Computed values

Compound	Case	Theory	Remark	Bond strength (BDE, 0 K) [eV]
gas-phase dissociation MnCp(CO)(N2) → Mn(CO)(N2) + Cp	-	B2GP-PLYP-D3(BJ)//ωB97X-D3(BJ)	not checked against measurements; a ground state's spin is unsure; spin-contaminated	3.41
gas-phase dissociation SnCl2(OEt) → SnCl(OEt) + Cl	-	CCSD(T)//ωB97X-D3(BJ)	not checked against measurements	1.72
gas-phase dissociation PdCl2(cod) → PdCl2 + cod	cod: 1,5-cyclooctadiene	ωB97M-V//ωB97X-D3(BJ)	not checked against measurements	2.66
gas-phase dissociation MnCp(CO)2(OH2) → MnCp(CO)2 + H2O	-	r²SCAN-D4//ωB97X-D3(BJ)	not checked against measurements; a ground state's spin is unsure	0.71
the gas-phase dissociation AlMe2(hmds) → AlMe(hmds) + CH3	hmds: bis(trimethylsilyl)amido	B2GP-PLYP-D3(BJ)//ωB97X-D3(BJ)	not checked against measurements	3.53
removal of CF3 from gaseous B(CF3)2 to leave B(CF3)	-	CCSD(T)//ωB97X-D3(BJ)	not checked against measurements	3.11
gas-phase dissociation NbCl5(OMe2) → NbCl5 + Me2O	-	ωB97M-V//ωB97X-D3(BJ)	not checked against measurements	0.79
gas-phase dissociation SiF3(hmds) → SiF2(hmds) + F	hmds: bis(trimethylsilyl)amido	PBE0-D3(BJ)//ωB97X-D3(BJ)	not checked against measurements	6.77